DFT results

Q: What does hybrid DFT (HSE06) give for interstitial Cu at the Σ5 (310)[001] symmetric tilt grain boundary in diamond-cubic Si (charge state q = +1, one solute per 0.94 nm² of boundary) (remark: not checked against measurements; no finite-size charge correction)?
A: The segregation energy from interstitial solution in bulk silicon to the energetically most favourable site (negative if bound) is -0.38 eV.